{"formula": "La2ScAlO6", "sg": "R-3", "case": "-0.5% uniaxial strain along [1-100]", "xc": "DFT-PBEsol", "conduction-band effective mass [m_0]": 0.91}
{"formula": "Mo₂Co₃Ni₃", "sg": "Pmmm", "xc": "MACE-MPA-0 (machine-learned potential)", "heat of formation [eV per atom]": 0.02}
{"formula": "titanium dioxide", "sg": "P4₂/nmc", "case": "keeping the ZrO₂ lattice", "xc": "DFT-r2SCAN", "average nearest-neighbor distance ⟨dNN⟩ [Å]": 1.953, "⟨d⟩ from the Ti site to its 4 NNs [Å]": 1.953}
{"formula": "Mg₄SSe₂Te", "sg": "P3m1", "xc": "DFT-PBEsol", "C33 [GPa]": 64.83, "C44 [GPa]": 12.34, "νH": 0.362, "polycrystalline longitudinal sound velocity [km/s]": 4.462, "polycrystalline transverse sound velocity [km/s]": 2.075, "θD from the mean sound velocity [K]": 232.3}
{"formula": "Sc2GaN3", "sg": "P-3m1", "case": "on the lattice of Sc2AlN3", "xc": "DFT-PBE", "average nearest-neighbor distance ⟨dNN⟩ [Å]": 2.178, "⟨d⟩ from the Ga site to its 6 NNs [Å]": 2.150}
{"formula": "Ga₃As₂Sb", "sg": "P3m1", "case": "(0001) biaxial strain, ε = +1%", "xc": "PET-MAD-S 1.6 (machine-learned potential)", "volume per atom [Å3/atom]": 25.2}
{"formula": "Cd₃Br₄Cl₂", "sg": "P-1", "case": "(100) biaxial strain, ε = -3.6%", "xc": "DFT (LDA)", "volume per atom [Å3/atom]": 25.3}
{"formula": "Ti₂MoRu", "sg": "P4/mmm", "xc": "DFT-PBEsol", "theoretical energy gap [eV]": 0.00}
{"formula": "PbSnO₂Se", "sg": "P4/mmm", "xc": "PET-OMat-S (machine-learned potential)", "C44 [GPa]": 23.94}
{"formula": "Ag₅Cl₃I₂", "sg": "Immm", "case": "(001) biaxial strain, ε = +1%", "xc": "GFN1-xTB (tight binding)", "conduction-band effective mass [m_0]": 0.54}
{"formula": "GeSSe", "sg": "P3m1", "case": "(0001) biaxial strain, ε = -0.8%", "xc": "PBE+D3(BJ)", "remark": "without LO-TO splitting", "maximum zone-center phonon frequency (no LO-TO splitting) [1/cm]": 353}
{"formula": "Ba₂NiB₆O₁₂", "sg": "R-3", "xc": "PET-OMat-S (machine-learned potential)", "compression modulus [GPa]": 62}